Computed values

rhombohedral InGaAl2O6 (space group #146), under uniaxial strain of -2% in the [0001] direction / HSE06@PBE / calculated minimum direct band gap 5.197 eV
monoclinic Ga2O3 / PBE+D3 / calculated minimum direct band gap 2.335 eV; vs experimental value: smallest direct gap = 4.76 eV (β, monoclinic)
cubic CsRbZrCl6 (space group #216), under uniaxial strain of +0.8% in the [110] direction / HSE06@PBE / calculated minimum direct band gap 5.369 eV
monoclinic Cd3ZnSe2Te2 (space group #8) / r²SCAN / calculated minimum direct band gap 0.953 eV
trigonal MgHgZnTe3 (space group #156) / GW (G0W0 from PBE) / calculated minimum direct band gap 0.844 eV
trigonal InGaAlP3 (space group #156) / GW (G0W0 from LDA) / calculated minimum direct band gap 1.861 eV
hexagonal SiGe (space group #187) / SCAN / calculated minimum direct band gap 0.976 eV
GeTaVS6, sheet, +1.5% uniaxial strain in its plane, at right angles to a shortest lattice vector / SCAN / calculated minimum direct band gap 0.351 eV
cubic SnSiO4 (space group #216) / PBE0 / calculated minimum direct band gap 5.459 eV
rhombohedral Zn3GaAlO6 (space group #160), uniaxial ε_[0001] = +3%, ε⊥ = 0 / GGA-PBE / calculated minimum direct band gap 1.298 eV
tetragonal NaMgAs (space group #129), -0.75% equibiaxial strain in (001) / GW (G0W0 from PBE) / calculated minimum direct band gap 1.724 eV
hexagonal GaInO3 (space group #194) / HSE / calculated minimum direct band gap 3.462 eV; vs experimental value: GaInO3 (β-Ga2O3 type, C2/m): band gap = 3.3 eV (approximate)
orthorhombic BC2N (space group #17) / GW (G0W0 from PBE) / calculated minimum direct band gap 3.538 eV
tetragonal Hf2ZrTiO8 (space group #121) / r²SCAN / calculated minimum direct band gap 3.973 eV
hexagonal BeSc2P2Te (space group #187), in the BeSc2P2Se lattice / HSE / calculated minimum direct band gap 2.119 eV
ScInAl2O6 (space group R3) / GGA-PBEsol / calculated minimum direct band gap 3.755 eV